monoclinic Mg2CdZnSe4(010) surface [Cm], 6.3-Å-thick slab by hybrid DFT (HSE06) => VBM depth below vacuum 6.54 eV
Hf3ZrS8 [R-3m], sheet, 2 layers by DFT-LDA => VBM depth below vacuum 6.53 eV
orthorhombic ZrSnS4 [Pmc2_1], two-dimensional (2D) nanosheet, 1 monolayer by DFT-LDA => VBM depth below vacuum 6.70 eV
orthorhombic MgZn2Te3(110) surface [C222_1], 17.7-Å-thick slab by DFT (PBEsol) => VBM depth below vacuum 5.56 eV
orthorhombic Y2Se3(001) surface [Fddd], 12.1-Å-thick slab by hybrid DFT (HSE06) => VBM depth below vacuum 5.79 eV
tetragonal PuOF(100) surface [P4/nmm], 5.9-Å-thick slab by DFT (r2SCAN) => VBM depth below vacuum 1.94 eV
rhombohedral ScInSe2(11-20) surface [R-3m], 3.9-Å-thick slab by hybrid DFT (HSE06) => VBM depth below vacuum 5.90 eV
tetragonal AgCuIn2S4(100) surface [I-42m], 5.6-Å-thick slab by DFT (r2SCAN) => VBM depth below vacuum 6.02 eV
GaBNP, In replacing Ga in a sheet, substitution level 1/8 by HISS => VBM depth below vacuum 6.19 eV
Li2O [Fm-3m], (110) surface, 11.3 Å film by PBEsol+D3(BJ) => VBM depth below vacuum 4.96 eV
Sc4S5Se [C2/m], (010) surface, 3.7 Å film by DFT (r2SCAN) => VBM depth below vacuum 6.32 eV
In3P2As [Pmn21], (100) surface, 8.4 Å film by r2SCAN+D4+SOC => VBM depth below vacuum 5.35 eV
GeTe, Se replacing Te in a sheet, 6.25% Se doping by DFT (r2SCAN) (remark: doubtful) => VBM depth below vacuum 5.63 eV
orthorhombic CdSe(100) surface [Pmmn], 10.8-Å-thick slab by DFT (r2SCAN) => VBM depth below vacuum 6.09 eV; vs expt.: CdSe (phase not stated): ionisation energy 6.62 eV (photothreshold)
CsCaBr3 [Cmcm], (100) surface, 8.6 Å film by HSE12s => VBM depth below vacuum 6.70 eV
monoclinic PdSnSe4 [P2/m], two-dimensional (2D) nanosheet, 2 ML by DFT-LDA => VBM depth below vacuum 5.72 eV
KNa2P [Pmmn], (100) surface, 9.8 Å film by PBEsol+D3(BJ) => VBM depth below vacuum 2.60 eV
triclinic InSb2Se(010) surface [P-1], 7.0-Å-thick slab by sX-LDA => VBM depth below vacuum 5.10 eV
CaGeO3 perovskite(001) surface [Pnma], 7.9-Å-thick slab by HISS => VBM depth below vacuum 7.89 eV
NiO2 [R-3m], sheet, 2 layers by LAK => VBM depth below vacuum 8.83 eV
monoclinic Ba2HgO2Br2(010) surface [C2/m], 10.6-Å-thick slab by DFT (PBEsol) => VBM depth below vacuum 5.00 eV
orthorhombic Ga5PAs3Sb(010) surface [Imm2], 8.1-Å-thick slab by DFT (r2SCAN) => VBM depth below vacuum 4.91 eV
orthorhombic ScAgSe2(010) surface [P2_12_12_1], 9.8-Å-thick slab by DFT (PBEsol) => VBM depth below vacuum 5.64 eV
tetragonal CdAs2(001) surface [P4_12_12], 10.3-Å-thick slab by hybrid DFT (HSE06) => VBM depth below vacuum 4.90 eV
Sn6SSe5 [C2/m], (010) surface, 12.6 Å film by DFT-LDA => VBM depth below vacuum 4.70 eV
SrHI, S replacing I in a sheet, substitution level 1/8 by HISS (remark: doubtful) => VBM depth below vacuum 7.65 eV
monoclinic Sn2Ge3S2Se3(010) surface [Cm], 5.9-Å-thick slab by HSEsol => VBM depth below vacuum 4.89 eV
BiSeBr, S replacing Se in a sheet, substitution level 1/12 by DFT (r2SCAN) (remark: doubtful) => VBM depth below vacuum 6.48 eV
ZnRhF6 [R-3], (10-10) surface, 5.8 Å film by hybrid DFT (HSE06) (remark: doubtful: this k-mesh is coarse for a metal) => VBM depth below vacuum 9.85 eV
Mo2SeTe3 [C2/m], sheet, 2 layers by r2SCAN+rVV10 => VBM depth below vacuum 5.28 eV
tetragonal TiGeO4(100) surface [I-4m2], 5.6-Å-thick slab by hybrid DFT (HSE06) => VBM depth below vacuum 7.79 eV
hexagonal Ca3InN3(0001) surface [P6_3/m], 7.5-Å-thick slab by rMS-RPBEl => VBM depth below vacuum 3.77 eV